LDA gives Sn substituting for Sb in LiCaSb [P4/nmm] (under +1% of biaxial strain in the (001) plane (on the ordered crystal's own axes), 1 in 8) (remark: doubtful: it includes the strain energy of another functional's geometry) a ΔE$_{sub}$ of 1.42 eV.

r2SCAN predicts that a Cu$_{\mathrm{Ni}}$ center (site 2 of 2) in MgNi$_4$S$_8$ [R$\bar{3}$m, no. 166] (1 of 8 replaced) (remark: doubtful: it includes the strain energy of another functional's geometry) has a ΔE$_{sub}$ of 0.65 eV.

r2SCAN+SOC gives a Te$_{\mathrm{As}}$ center in Al$_3$As$_2$P [Imm2, no. 44] (1 of 10 replaced) (remark: doubtful: it includes the strain energy of another functional's geometry) a ΔE$_{sub}$ of 1.46 eV.

AM05 predicts that an In$_{\mathrm{Ge}}$ center (site 1 of 2) in Ge$_2$STe [Cm, no. 8] (1 of 18 replaced) (remark: doubtful: it includes the strain energy of another functional's geometry) has a ΔE$_{sub}$ of -0.16 eV.

PBE+D3 predicts that B substituting for Si (site 1 of 2) in GeSi3O8 [P2/m] (1 in 12) (remark: doubtful: it includes the strain energy of another functional's geometry) has a ΔE$_{sub}$ of 5.16 eV.

PBEsol gives Cl_S in orthorhombic Mg₃SSeTe [Imm2] (sublattice concentration 1/5) a ΔE$_{sub}$ of 1.23 eV.

r2SCAN gives a Se$_{\mathrm{Cl}}$ center in Cd$_2$ClP [R3m, no. 160] (+2.4% biaxial strain in the (0001) plane (indexed on the ordered cell), 1 in 7) (remark: doubtful: it includes the strain energy of another functional's geometry) a ΔE$_{sub}$ of 0.19 eV.

MACE-MPA-0 (machine-learned potential) predicts that a P$_{\mathrm{C}}$ center (next to 1 Hf and 3 Si) in C$_2$HfSi [P3m1, no. 156] (1 of 18 replaced) (remark: doubtful: it relaxed to a cell whose proportions differ from the given one's by over 8%) has a ΔE$_{sub}$ of -1.09 eV.